DFT results

Crystal & Symmetry & Functional & Result \\
\hline
MoO13P4 & P2_12_12_1 & r2SCAN meta-GGA & E above hull 93 meV per atom; atomisation energy per atom 5.18 eV atom⁻¹; ρ_calc 3.01 g cm⁻³ \\
BeCdGe2P4 & I-4 & r2SCAN meta-GGA & m_e* 0.31 m_e \\